First-principles data

According to rVV10, WTiMo2Te8 (space group Pmm2, no. 25) (external pressure of 1.5 GPa) has a volume of 25.9 Å³/atom.